First-principles data

When substitutional F on the O site (F_O) in Zr5Pb3O in P63/mcm (1 in 4) is calculated with SevenNet-l3i5 (machine-learned potential), the substitution energy is 0.68 eV.
When substitutional Pb on the Ge site (Pb_Ge) in Ti2Ge in I4/mmm (1 in 10) is calculated with PET-OMat-S (machine-learned potential), the substitution energy is 1.95 eV.
When substitutional Pd on the Pt site (Pd_Pt) in A15 Mo3Pt in Pm-3n (1 in 8) is calculated with DFT (PBEsol), the substitution energy is 0.71 eV.
We ran DFT (r2SCAN) on substitutional Zn on the Al site (Zn_Al) (next to 4 N) in Al3N2As in P63mc (1 in 24) and found that its substitution energy is 0.65 eV.
We ran DFT (r2SCAN) on Si substituting for Ga in CaMg5Ga2 in Immm (1 in 6) and found that its substitution energy is 0.13 eV.
We ran DFT (PBEsol) on substitutional Si on the Ge site (Si_Ge) in Ag2GeTe3 in Cc (1 in 6) and found that its substitution energy is -0.02 eV.
When substitutional Pd on the Mn site (Pd_Mn) in full-Heusler Co2MnGa (1 in 8) is calculated with DFT (PBEsol), the substitution energy is 0.75 eV.
We ran hybrid DFT (HSE06) on substitutional Na on the Ti site (Na_Ti) in H-phase Ti2AlN (1 in 16) (remark: doubtful: it includes the strain energy of another functional's geometry) and found that its substitution energy is 3.53 eV.
We ran r2SCAN+SOC on Pd substituting for Au in ZrAuAl2 in P4/mmm (1 in 8) (remark: doubtful: it includes the strain energy of another functional's geometry) and found that its substitution energy is -0.22 eV.
When substitutional Hf on the Eu site (Hf_Eu) in KEuPdO3 in C2/m (1 in 6) is calculated with DFT (PBEsol), the substitution energy is -1.74 eV.
When substitutional P on the N site (P_N) (site 1 of 3) in Zr7C2N5 in P-1 (1 in 10) is calculated with DFT (r2SCAN), the substitution energy is 2.82 eV.
When substitutional Hf on the Y site (Hf_Y) in YRhZn4 in F-43m (1 in 4) is calculated with mBEEF (remark: doubtful: it includes the strain energy of another functional's geometry), the substitution energy is 1.12 eV.
We ran hybrid DFT (HSE06) on substitutional Cd on the Zn site (Cd_Zn) (site 4 of 5) in ZnO in P3m1 (1 in 15) (remark: doubtful: it includes the strain energy of another functional's geometry) and found that its substitution energy is 1.23 eV.
We ran hybrid DFT (HSE06) on Pd substituting for Te (3-fold site) in β-As2Te3 in R-3m (1 in 21) (remark: doubtful: it includes the strain energy of another functional's geometry) and found that its substitution energy is -0.11 eV.
We ran r2SCAN+D3(BJ) on Rb substituting for Sr (4-fold site) in SrHfO3 in Cmcm (1 in 8) (remark: doubtful: it includes the strain energy of another functional's geometry) and found that its substitution energy is 5.11 eV.
We ran WC on substitutional Al on the Zn site (Al_Zn) (site 3 of 4) in Hg3Zn5Te8 in Cm (1 in 10) (remark: doubtful: it includes the strain energy of another functional's geometry) and found that its substitution energy is 0.48 eV.